r²SCAN+rVV10 gives perovskite KTaO3 with 4 Na for K in 8 formula units (one quasi-random cell, stress-free, space group Pmm2) (remark: not checked against measurements; functionals give different space groups) an O character of the VBM of 1 and a normalized projection of the CBM onto Ta atoms of 0.95.

r²SCAN+rVV10 predicts that perovskite-type PbTiO3 (coherent (110) film in the Pm phase at -2% in-plane strain) (remark: not checked against measurements) has an O character of the VBM of 0.66, a Pb character of the VBM of 0.33 and a normalized projection of the CBM onto Ti atoms of 0.96.

r²SCAN+rVV10 predicts that BaTiO3 perovskite, 4 Ba replaced by K and 4 Ti replaced by Nb, 8 formula units (one SQS, stress-free, space group Cc) (remark: not checked against measurements) has an O character of the VBM of 0.99, a normalized projection of the CBM onto Nb atoms of 0.67, a normalized projection of the CBM onto Ti atoms of 0.25 and a normalized projection of the CBM onto O atoms of 0.07.

r²SCAN+rVV10 predicts that rutile TiO2 with 1 Dy for Ti and 1 Ta for Ti in 16 formula units (lowest arrangement found, stress-free, space group Cm) (remark: not checked against measurements; the rutile cell can't hold a distortion that may lower it; 4f levels left out) has an O character of the VBM of 0.97, a normalized projection of the CBM onto Ti atoms of 0.88, a normalized projection of the CBM onto O atoms of 0.06 and a normalized projection of the CBM onto Ta atoms of 0.06.

r²SCAN+rVV10 gives rutile TiO2–GeO2 with (101) superlattice ordering (sublayers of 1 and 3 cation planes, respectively, stress-free P21/c structure) (remark: not checked against measurements) an O character of the VBM of 0.99, a normalized projection of the CBM onto Ti atoms of 0.80, a normalized projection of the CBM onto Ge atoms of 0.12 and a normalized projection of the CBM onto O atoms of 0.08.

r²SCAN+rVV10 gives rock-salt CaO with 8 Ba for Ca in 16 formula units (one quasi-random cell, stress-free, space group P1) (remark: not checked against measurements) an O character of the VBM of 0.87, a Ba character of the VBM of 0.12, a normalized projection of the CBM onto Ba atoms of 0.52, a normalized projection of the CBM onto Ca atoms of 0.38 and a normalized projection of the CBM onto O atoms of 0.10.

r²SCAN+rVV10 predicts that perovskite-type KTaO3 ((110) film at -2% biaxial strain, space group Cmmm) (remark: not checked against measurements) has an O character of the VBM of 1 and a normalized projection of the CBM onto Ta atoms of 0.93.